tetragonal LiBeP (P4/nmm, No. 129) / r2SCAN+rVV10 / mass density 2.01 g/cc / energy relative to competing phases -127 meV per atom / cohesion energy 3.68 eV/atom [lab value: density 1.98 g/cm³ (anti-PbFCl type)]